First-principles data

crystal, case, method, remark, binding energy (positive if bound) relative to interstitial H 5.8 Å into the amorphous InGaZn4O7 (Fermi level at the VBM of amorphous InGaZn4O7) [eV], binding energy (positive if bound) relative to interstitial H 5.8 Å into the amorphous InGaZn4O7 (Fermi level at the CBM of amorphous InGaZn4O7) [eV]
defect complex of an oxygen vacancy and an added hydrogen atom near the a-HfO2/a-InGaZn4O7 heterointerface, 2.7 Å into the amorphous InGaZn4O7 from interface 1, r²SCAN, one site in one model; includes a wider rearrangement of the stack; a lower structure may be missing; the passivant doesn't stay bonded at the defect; not checked against measurements, 0.33, 0.33